Simulation summary

Within DFT-PBEsol, the band of the O-H stretch of weakly hydrogen-bonded OH bonded to Si (2 modes per cell) at the reacting site after the step O-SiMe3* + ZrCl4 → O-ZrCl3* + SiMe3Cl (earlier: SiMe3(NMe2) binds at O-H and loses NMe2 as HNMe2) on Q³ α-cristobalite SiO₂(101) surface (4.9 SiOH nm⁻²) (1.6 nm² per periodic cell) (remark: not checked against measurements; the product may have lower forms) is found to have an infrared intensity per cell for polarization perpendicular to the surface of 140 km/mol.